DFT results

## HfZr3S8 (space group C2/c)
PBE results
atomic volume: 21 Å³/atom

## B2NAs (space group C2/m)
GFN1-xTB (tight binding) results
atomic volume: 10 Å³/atom

## β-ReCl4, -1% uniaxial strain along [001]
PBE+D3(BJ) results
calculated Eg^dir: 0.340 eV

## Ba6ZrSnO2 (space group P4/mmm), +3% uniaxial strain along [001]
PET-MAD-S 1.6 (machine-learned potential) results
atomic volume: 34 Å³/atom

## Ga5AlP6 (space group R3)
PBE0@PBE results
calculated Eg^dir: 2.801 eV

## NbO2 (space group I4_1/a), +1.5% biaxial strain in the (001) plane
PBEsol results
εzz (z normal to the (001) plane): -1.278 %

## Ge3S2Se (space group P-3m1)
PET-OMAD-S (machine-learned potential) results
formation energy: -0.3 eV/atom

## SnSiO4 (space group P2_12_12)
PBEsol results
K0: 238 GPa